Calculated properties

1. Al (Fm$\bar{3}$m, No. 225), interstitial N paired with interstitial O, supercell size: 108 sites: DFT-r2SCAN (remark: not checked against measurements; the interaction reaches far, so further shells and periodic images may matter; only an order of magnitude, with no vibrational entropy) common logarithm of the equilibrium pair formation constant at 100 °C (pairs over the product of unbound solutes, each normalised per host atom, at infinite dilution) 5.8, common logarithm of the equilibrium pair formation constant at 400 °C (pairs over the product of unbound solutes, each normalised per host atom, at infinite dilution) 3.6
2. Cu (Fm$\bar{3}$m, No. 225), pair of substitutional Mo and Cl atoms on the Cu sublattice, supercell size: 108 sites: DFT-r2SCAN (remark: not checked against measurements; only an order of magnitude, with no vibrational entropy) common logarithm of the equilibrium pair formation constant at 100 °C (pairs over the product of unbound solutes, each normalised per host atom, at infinite dilution) 2.9, common logarithm of the equilibrium pair formation constant at 400 °C (pairs over the product of unbound solutes, each normalised per host atom, at infinite dilution) 2.3
3. Mo (Im$\bar{3}$m, No. 229), complex of two aluminum atoms replacing two molybdenum atoms, supercell size: 108 sites: PBEsol on rescaled r2SCAN geometries (remark: not checked against measurements; may not be converged with the k-mesh; only an order of magnitude, with no vibrational entropy) common logarithm of the equilibrium pair formation constant at 100 °C (pairs over the product of unbound solutes, each normalised per host atom, at infinite dilution) 1.5, common logarithm of the equilibrium pair formation constant at 400 °C (pairs over the product of unbound solutes, each normalised per host atom, at infinite dilution) 1.3